DFT results

crystal, space group, system, method, result
tetragonal YC2, I4/mmm, "B substituting for C, 1 in 16", DFT-PBEsol, density of states within about 0.4 eV of the Fermi level 0.248 states/eV per atom
NiBi2O6, P42/mnm, "Cl substituting for O (next to 1 Ni), 1 in 24", DFT-PBEsol, density of states within about 0.4 eV of the Fermi level 0.396 states/eV per atom; spin polarisation near the Fermi level 8.66 %; net spin moment of the cell 3.427 μB; largest spin moment on one atom 1.008 μB
cubic tetracobalt nitride, "Pm-3m, No. 221", "substitutional Mg impurity at the Co site (12-fold site), Mg doping level: 12.5%", DFT-r2SCAN, density of states within about 0.4 eV of the Fermi level 0.612 states/eV per atom; spin polarisation near the Fermi level -66.16 %; net spin moment of the cell 10.56 μB; largest spin moment on one atom 2.099 μB
Ti2AlC MAX phase, "P63/mmc, No. 194", "substitutional S impurity at the C site, 1 out of 8", MS0, density of states within about 0.4 eV of the Fermi level 0.410 states/eV per atom